Within harmonic transition-state theory on optB88-vdW//rev-vdW-DF2, the reaction MoCp2* → Mo(cyclo[CCHCHCHCH])(Cp)* + H* on Mo/Si-terminated tetragonal MoSi2(110) (remark: the same calculation in rev-vdW-DF2 missed its lab check on barriers; an adsorbate's ring lies on the surface, and has nearly left its metal) is found to have a log10 of the backward rate constant in s⁻¹ (300 °C, per site at unit coverages) of 7.6.

Within r²SCAN ΔSCF on r²SCAN+rVV10 geometries, an N atom (in C4H12N2Ti; bonded to 2 C and Ti) of the adsorbed product of the step Ti(NMe2)3* → Ti(NMe2)2* + NMe2* (earlier: Ti(NMe2)4 dissociates at its bond to NMe2) on pristine molybdenum (110) substrate (θ = 0.89 nm⁻²) (remark: not checked against measurements; the product may have lower forms) is found to have an initial-state part of the N 1s shift (relative to N bonded to 2 C and Ti in gaseous Ti(NMe2)4, after adding the adsorbate-free surface's work function) of 1.59 eV.

NaCl-type MgO with 4 B on Mg sites and 2 vacant Mg sites in 16 formula units (minimum-energy configuration among those sampled, fully optimized, Cm symmetry, a ≤ b ≤ c in pseudocubic notation) was studied in PBEsol on r²SCAN+rVV10 geometries (remark: not checked against measurements; the rock-salt cell is partly reconstructed), where its mean Born effective charge of O along a equals -1.70 e, its mean Born effective charge of O along b equals -1.70 e and its mean Born effective charge of O along c equals -1.76 e.

Within LAK on r²SCAN geometries, an O atom (bonded to 3 Ga; 2.39 Å from the defect) at an O vacancy with one H 2.5 Å away (charge -1; as H on metal; the missing O was bonded to 3 Ga; the metals nearest to the vacant site are Ga at 1.1 Å, Ga at 1.6 Å, Ga at 2.5 Å, Ga at 3.1 Å and Ga at 3.4 Å) in Ga$_{2}$O$_{3}$ (amorphous) (remark: such values missed their lab check; a learned potential made the glass; metals trap two of the electrons) is found to have a quadrupole coupling C_Q of ¹⁷O of 6.32 MHz.

Within r2SCAN, Al3Sc in Pm-3m (L12 structure, under a constant hydrostatic tension of 2 GPa, in tension along [111], other stresses relaxed, stress and strain counted from the hydrostatic state) is found to have a volume change (at 1% tensile strain) of 0.7 %, a volume change (at 2.5% tensile strain) of 1.8 %, a volume change (at 5% tensile strain) of 3.7 %, a volume change (at 7.5% tensile strain) of 5.6 %, a volume change (at 10% tensile strain) of 7.6 % and a volume change (at 12.5% tensile strain) of 9.9 %.

Within ωB97M-V//r²SCAN+rVV10, the ligand transfer F* + BCl3 → Cl* + BFCl2, which hands Cl to a top Sc atom (originally bonded to 5 F; already with 1 Cl in place of as many F) on fivefold-coordinated site on ScF$_{3}$(100) (lateral cell area of 1.62 nm²) (remark: not checked against measurements) is found to have an adsorption energy before reaction (negative if bound) of -1.44 eV and a reaction energy (from the separated reactants to the separated products, in the surface's lowest form found) of -0.32 eV.

an adsorbed niobium cluster of 4 atoms on clean GaN(10$\bar{1}$0) (adsorption only, no surface reaction) was studied in r²SCAN+rVV10 (remark: this method missed its lab check; the flat form isn't level), where its energy of the heaped or upright form less the flat-lying form equals 1.55 eV.

The C$_\text{O}$–Ge$_\text{Si}$ center in α-quartz SiO$_{2}$ in P3$_{2}$21, No. 154 (minimum-energy configuration at every charge state) was studied in r2SCAN (remark: the supercell may bias an open shell's anisotropy; not checked against measurements), where its slope of the formation energy with tensile biaxial strain in the (001) plane (charge -1, Fermi level at the valence band top) equals -60 meV/%, its slope of the formation energy with tensile strain under uniaxial stress along [100] (charge -1, Fermi level at the valence band top, minimum over orientations) equals -49 meV/% and its slope of the formation energy with tensile strain under uniaxial stress along [100] (charge -1, Fermi level at the valence band top, maximum over orientations) equals -13 meV/%.

Within DD-PBE0 on HSE06 geometries, Cu$_\text{Ge}$ in diamond-cubic Ge in Fd$\bar{3}$m, No. 227 (at the measured lattice, charge 0, spin 1/2, about Cs symmetry, nucleus: Cu with 4 Ge at 2.30 to 2.38 Å, part of the defect and with the most spin) (remark: not checked against measurements; probably depends on the cell's size; sensitive to the k-mesh; rough, as it's sensitive to the k-mesh) is found to have a quadrupole coupling eQVzz/h of ⁶³Cu of 33.2 MHz.

the product complex of the gas-phase protolysis Rh(CH2CHCH2)(CO)2 + PH3 → Rh(PH2)(CO)2 + CH3CHCH2 (singlet) was studied in ωB97M-V//ωB97X-D3(BJ) (remark: not checked against measurements), where its enthalpy at 298 K relative to the separated reactants equals -35.6 kJ/mol.

Within DD-r²SCAN + one-dimensional multiphonon theory with HSE06 coupling, a vanadium dopant on a Sn site in rutile SnO$_{2}$ (net magnetization 1 μB (q = 0), 2 μB (q = -1)) (remark: other routes probably dominate; such values missed their lab check badly, and real capture can be far faster) is found to have a direct multiphonon capture cross-section at 300 K (electron capture at charge 0) of 8e-22 cm².

Within CCSD(T)//ωB97X-D3(BJ), the gas-phase electron-impact dissociative ionization e + TaCl$_{4}$(OSiH$_{3}$) → TaCl$_{4}$⁺ + SiH$_{3}$O + 2e (remark: not checked against measurements) is found to have a thermochemical threshold energy at 0 K of 11.96 eV.

Within r²SCAN+rVV10, the reaction Ta(NMe2)5 → Ta(NMe2)4* + NMe2* (dissociative adsorption) on clean rhodium (111) surface (0.99 nm² slab cell) (remark: not checked against measurements; r2SCAN+rVV10's magnetism here may be an artefact) is found to have an adsorption energy before reaction (negative if bound) of -2.42 eV, a reaction energy (from the separated reactants to the product) of -2.38 eV and a reaction energy (from the separated reactants to the product, at the best site found) of -3.53 eV.

A C atom (in C8H25N4Zr; bonded to 3 H and N; one of 8 alike) of reacted Zr(NMe2)4 (turned into C8H25N4Zr (with H from the slab, on O)) on β-Si3N4(0001) with 6.0 OH and 6.0 NH per nm² (coverage 0.67 per nm²) was studied in HSE06 ΔSCF on r²SCAN+rVV10 geometries (remark: its lab check passed, but had no case like this; the surface is metastable, as it has a lower form; other products may be lower), where its core-level C 1s binding energy (from the vacuum level of the adsorbate-free surface, calibrated to one measured line) equals 291.05 eV.

Within r2SCAN, a metal with a share of the trapped electrons at an O vacancy (charge 0) in amorphous indium gallium oxide with an atomic In:Ga ratio of 1:2 (remark: such values missed their lab check, which had only other elements; a learned potential made the glass; some sites may ionize in a larger cell; some sites include a lasting rearrangement of the glass) is found to have a size of the quadrupole coupling C_Q of ¹¹⁵In (mean over 25 sites where that is In) of 298 MHz, a size of the quadrupole coupling C_Q of ¹¹⁵In (lowest of 25 sites where that is In) of 96 MHz, a size of the quadrupole coupling C_Q of ¹¹⁵In (highest of 25 sites where that is In) of 492 MHz, a scatter (1σ) of the size of the quadrupole coupling C_Q of ¹¹⁵In (over 25 sites where that is In) of 100 MHz, a size of the quadrupole coupling C_Q of ¹¹⁵In (mean over the 5 sites where it's bonded to 3 O) of 365 MHz and a size of the quadrupole coupling C_Q of ¹¹⁵In (mean over the 14 sites where it's bonded to 4 O) of 270 MHz.

Sulfur replacing phosphorus at the gallium core of the Lomer edge dislocation in GaP in F$\bar{4}$3m, No. 216 (Burgers vector 1/2⟨110⟩, line along ⟨110⟩, glide plane (001), core structure: 5/7 ring, one defect per 15.4 Å of line) was studied in r2SCAN (remark: the crystal between the cell's cores is strongly sheared), where its distance from S to its nearest atom (in the bulk, charge +1) equals 2.45 Å and its Löwdin charge of S (in the bulk, charge +1) equals -0.10 e.

Within r²SCAN with half a core hole, an O atom (neighbours Zn at 1.96 Å (which has 4 O), Zn at 1.99 Å (4 O), Zn at 2.00 Å (4 O), In at 2.12 Å (5 O)) in amorphous indium zinc oxide with an atomic In:Zn ratio of 1:5 (non-defective cell, melt-quench realization 5, spectrum broadened by 1 eV, photon energies calibrated using the experimental ZnO peak) (remark: not checked against measurements; a learned potential made the glass) is found to have a peak cross-section of the O K-edge absorption (1st of 3 peaks) of 0.86 Mb, a peak cross-section of the O K-edge absorption (2nd of 3 peaks) of 0.88 Mb and a peak cross-section of the O K-edge absorption (3rd of 3 peaks) of 0.93 Mb.

Within RPBE, diffusion of thorium along the Σ3 (111)[1$\bar{1}$0] symmetrical tilt grain boundary in face-centered cubic iridium (remark: the same calculation in r2SCAN missed its lab check) is found to have a migration barrier of the pair of substitutional Th and a vacancy on Ir sites (along [1-10]) of 2.24 eV and a migration barrier of the pair of substitutional Th and a vacancy on Ir sites (along [11-2]) of 2.24 eV.

Within harmonic transition-state theory on rev-vdW-DF2, the elementary step SiBrCl$_{2}$* → SiBrCl* + Cl* on the Si-terminated (210) surface of HfSi (cell with b < c < a) (remark: this method missed its lab check on barriers) is found to have a log10 of the forward rate constant in s⁻¹ (200 °C) of 11.7, a log10 of the forward rate constant in s⁻¹ (300 °C) of 11.9, a log10 of the forward rate constant in s⁻¹ (400 °C) of 12.0 and a log10 of the backward rate constant in s⁻¹ (300 °C, per site at unit coverages) of 8.3.

Within HSE06 ΔSCF, an O atom (bonded to 3 Hf at 2.02 to 2.09 Å; 2.5 Å from the defect's centre; 3.3 Å into the monoclinic HfO2 from the interface) at an O vacancy (charge -1; spin moment 1 μB; 2.5 Å into the monoclinic HfO2 from the interface) in a stack of amorphous SiO$_{2}$ with a monoclinic HfO$_{2}$(001) overlayer (remark: atoms' shifts narrowly missed their lab check; one small model of the interface; the mean of any spin-split line) is found to have a core-level O 1s binding-energy shift (relative to the mean line inside the monoclinic HfO2 without the defect) of -0.61 eV.

Within r²SCAN+rVV10, a dangling bond of O3≡Si• type near the SiO$_{2}$/Si$_{0.5}$Ge$_{0.5}$(001) interface (Si$_{0.5}$Ge$_{0.5}$ strained to Si) (3.6 Å into the amorphous SiO2 from interface 2, total charge 0, reaction: Si-H + HCl → Si-Cl + H2) (remark: one path at one site in one model; the products have a lower arrangement; not checked against measurements) is found to have a reverse barrier of 2.08 eV and a reaction energy (final less initial state) of -0.51 eV.

Pd$_\text{i}$ in anatase (TiO$_{2}$) (in the lowest-lying minimum on its diffusion path) was studied in PBEsol (remark: not checked against measurements), where its lowest principal value of the elastic dipole (positive if it expands the crystal) (charge +2, Fermi level at the valence band top) equals 10.1 eV, its middle principal value of the elastic dipole (positive if it expands the crystal) (charge +2, Fermi level at the valence band top) equals 13.1 eV and its highest principal value of the elastic dipole (positive if it expands the crystal) (charge +2, Fermi level at the valence band top) equals 13.1 eV.

Within ωB97M-V/SMD//B3LYP-D4 with no outer waters, [Hg(CH$_{3}$N$_{5}$)(OH)(H$_{2}$O)$_{2}$]⁺(aq) + CH$_{2}$N$_{5}$⁻(aq) ⇌ [Hg(CH$_{2}$N$_{5}$)$_{2}$(H$_{2}$O)$_{2}$](aq) + H$_{2}$O (ligand, in any protonation state: 5-aminotetrazolate) (remark: this method missed its lab check; the method's mean absolute error on like measurements is 9.3 log units) is found to have a log10 of the binding constant at 25 °C of 10.0 and a standard Gibbs energy of reaction at 25 °C of -56.8 kJ/mol.

the reaction CH3C(O)CHC(CH2)O* → CH3C(O)CHCCH2* + O* on Si-terminated IrSi(011) (axes b < a < c) precovered with 2.5 OH per nm² (simulation cell of 1.57 nm² in the surface plane) was studied in optB88-vdW//rev-vdW-DF2 (remark: not checked against measurements), where its reaction energy (each species adsorbed separately) equals 0.73 eV.